crystal & space group & system & method & net unpaired spin inside the atomic Voronoi polyhedron [electrons] \\
\hline
α-quartz SiO2 & P3221 & C(O)–C(O), charge -1, spin 1/2, about C1 symmetry, nucleus: C with 1 C at 1.48 Å and 2 Si at 1.80 to 1.81 Å, part of the defect and with the most spin & r2SCAN on HSE06 geometries & 0.380 \\